Computed values

1. Li2IrSi3 in P63/mmc, No. 194, 193Ir Mössbauer spectrum: r2SCAN meta-GGA quadrupole splitting ΔEQ of Ir -2.17 mm/s, Vzz(Ir) -14.1 ×10²¹ V/m², EFG asymmetry (Ir) 0.00
2. Ag2HgSnTeS3 in Cm, No. 8: r2SCAN+rVV10 Vzz(Hg) 11.9 ×10²¹ V/m², EFG asymmetry (Hg) 0.70, magnitude of the Hg quadrupole coupling constant 111 MHz, highest Hg NQR frequency 59.9 MHz
3. I4/mmm Bi2O2Se(112) on Cmcm InVO4(010): r2SCAN+rVV10 with HSE06 band edges conduction band lineup (film measured from the substrate) -1.53 eV
4. Mn2Co4Zn2C in I4/mmm, No. 139: r2SCAN + SOC orbital contribution to the Mn magnetic moment with spins oriented along the c axis 0.016 μB, orbital contribution to the Zn magnetic moment with spins oriented along the c axis -0.003 μB, μ_orb of Mn (spins ∥ a) 0.016 μB
5. Bi0.75Gd1.25Sn2O7 in Fd-3m, No. 227, chemically disordered alloy: r2SCAN meta-GGA (remark: The cell didn't keep the structure that is given, since the atoms of one kind of site moved 0.17 Å together, so its values are those of a distorted form) total spin moment per atom 0.00 Bohr magnetons per atom
6. Sc5Cu4Au in P4/mmm, No. 123: r2SCAN meta-GGA Vzz(Au) -11.5 ×10²¹ V/m², EFG asymmetry (Au) 0.00, magnitude of the Au quadrupole coupling constant 152 MHz, highest Au NQR frequency 75.8 MHz
7. IrNb3(PO4)6 in R3, No. 146, 193Ir Mössbauer spectrum: r2SCAN meta-GGA quadrupole splitting ΔEQ of Ir -0.03 mm/s, Vzz(Ir) -0.22 ×10²¹ V/m², EFG asymmetry (Ir) 0.00
8. amorphous Al0.8Y0.2O1.29N0.14 deposited on 4H-SiC: r2SCAN meta-GGA (remark: a learned potential made the glass) insulator density 3.499 g/cm³, insulator's high-frequency relative permittivity ε∞ 3.098
9. Ho(OH)2Cl in P21/m, No. 11, T = 300 K: r2SCAN+rVV10 % of heat-carrying phonon scattering from 4ph processes 8, percentage contribution of tunneling to thermal conductivity 4
10. Mo5Cr in Cmmm, No. 65: r2SCAN + SOC Cr orbital magnetic moment (spin quantization axis along b) -0.004 μB, orbital contribution to the Cr magnetic moment with spins oriented along the c axis -0.002 μB
11. Ta10Nb in C2/m, No. 12: r2SCAN meta-GGA CIE 1976 b* coordinate -4
12. Yb3TaO6 in C2/m, No. 12: r2SCAN meta-GGA Vzz(Ta) -6.49 ×10²¹ V/m², EFG asymmetry (Ta) 0.14, magnitude of the Ta quadrupole coupling constant 497 MHz, highest Ta NQR frequency 106 MHz
13. Ti2FeIr2AuAl2 in P-4m2, No. 115, 197Au Mössbauer spectrum: r2SCAN meta-GGA quadrupole splitting ΔEQ of Au 0.57 mm/s, Vzz(Au) 5.41 ×10²¹ V/m², EFG asymmetry (Au) 0.00
14. V2Te3 in P-1, No. 2: r2SCAN meta-GGA elastic tensor component C14 1.5 GPa
15. Sr3GaBi in C2/m, No. 12: r2SCAN+rVV10 plasma frequency 0.88 eV, r.m.s. Fermi speed 2.10 ×10⁵ m/s, resistivity–mean free path product (ρλ) 152 ×10⁻¹⁶ Ω m², ħω_p,min 0.36 eV, maximum plasma frequency 1.27 eV, ρλ along the most favorable axis 92.9 ×10⁻¹⁶ Ω m²
16. AuGaTe4 in C2/m, No. 12, 197Au Mössbauer spectrum: r2SCAN+rVV10 quadrupole splitting ΔEQ of Au -2.06 mm/s, Vzz(Au) -19.3 ×10²¹ V/m², EFG asymmetry (Au) 0.19